Calculated properties

formula, symmetry, method, remark, formation energy from the elements [eV per atom]
Co-Fe compound Co2Fe, "I4/mcm, No. 140", GGA-PBEsol, -, 0.29
Co-Ti compound Co5Ti6, "Immm, No. 71", PET-OMat-S (machine-learned potential), -, -0.32
silver tin telluride Ag2SnTe3, "Cmc21, No. 36", PET-MAD-S 1.6 (machine-learned potential), -, -0.16
Ni-Co-Al compound Ni2CoAl5, "Imm2, No. 44", GGA-PBEsol, -, -0.37
ordered Mg0.6Zn0.4Se0.4Te0.6, "Imm2, No. 44", GGA-PBEsol, -, -0.74
Ta-W-Mo compound Ta2W3Mo4, "P-3m1, No. 164", DFT-LDA, doubtful: it includes the strain energy of another functional's geometry, -0.12
V2Ta Laves phase, "Fd-3m, No. 227", MS-B86bl, -, -0.10
NbIrNiAl, P42/mmc, r²SCAN, -, -0.53